First-principles data

PET-OMat-S (machine-learned potential) run on InGaAlN3 (space group Cm) finished: lowest ω_opt(Γ) (< 0 if imaginary) = 138.8 cm-1
rVV10 run on NiPS4 (space group C2/m, #12) finished: average layer spacing d_avg = 5.904 Å
GGA-PBEsol run on orthorhombic ZnGeN2 (space group Pna21), (100) surface, 8.2 Å film finished: electron affinity χ = 4.4 eV
HSE run on yttrium scandium indium nitride (YScInN3), (010)-oriented slab, slab thickness of about 7 Å, indexed in the ordered cell, Y atoms nearest the surface replaced with Al finished: valence band maximum below the vacuum level = 5.3 eV